DFT results

According to GGA-PBEsol, InAl4N5 (Imm2, #44) has a heat of formation of -1.13 eV/atom.

At the revTPSS level, Zr2AlN3 (Immm, #71) (remark: doubtful: it includes the strain energy of another functional's geometry) shows a heat of formation of -1.50 eV/atom.

At the r²SCAN level, InGaSSe (P63mc, #186) (remark: doubtful: it includes the strain energy of another functional's geometry) shows a heat of formation of -0.66 eV/atom.

At the r²SCAN level, Y2O2ClI (P4mm, #99) shows a heat of formation of -3.27 eV/atom.

At the vdW-DF-cx level, KNaCdSnS4 (I-4, #82) (remark: doubtful: it relaxed to a cell whose proportions differ from the given one's by over 8%) shows a heat of formation of -0.98 eV/atom.

At the GGA-PBEsol level, Au2InBS4 (I-4, #82) shows a heat of formation of -0.23 eV/atom.

At the DFT-LDA level, Mg2CdZn2Se5 (I-4m2, #119) shows a heat of formation of -0.83 eV/atom.

At the PET-OMAD-S+D3(BJ) (machine-learned potential) level, MgHgS2 (R3m, #160) shows a heat of formation of -0.86 eV/atom.